Compound	Space group	Functional	Result
Ba2Fe3HP6O22	P-1	r2SCAN+U	principal EFG component Vzz at the Ba site 8.85 ×10²¹ V/m²; electric field gradient asymmetry η at the barium nucleus 0.49; magnitude of CQ(Ba) 50.5 MHz; highest-frequency Ba NQR line 26.3 MHz; principal EFG component Vzz at the H site -0.57 ×10²¹ V/m²; electric field gradient asymmetry η at the hydrogen nucleus 0.92
CsRe3O6F10	P-1	r2SCAN	principal EFG component Vzz at the Cs site -2.49 ×10²¹ V/m²; electric field gradient asymmetry η at the cesium nucleus 0.50; magnitude of CQ(Cs) 0.207 MHz; highest-frequency Cs NQR line 0.043 MHz
triclinic K2Cu3RhF12	P-1, triclinic	r2SCAN+U	principal EFG component Vzz at the K site 1.98 ×10²¹ V/m²; electric field gradient asymmetry η at the potassium nucleus 0.85; magnitude of CQ(K) 2.88 MHz; highest-frequency K NQR line 1.60 MHz; principal EFG component Vzz at the Rh site -24.1 ×10²¹ V/m²; electric field gradient asymmetry η at the rhodium nucleus 0.40
Zr6PdC4	Cmcm	r2SCAN	principal EFG component Vzz at the Pd site -13.8 ×10²¹ V/m²; electric field gradient asymmetry η at the palladium nucleus 0.38; magnitude of CQ(Pd) 221 MHz; highest-frequency Pd NQR line 64.6 MHz